Task: estimate the DFT (PBEsol) result for Ti10Ga3PbSnC6 [P3m1].
Answer: formation energy -0.77 eV per atom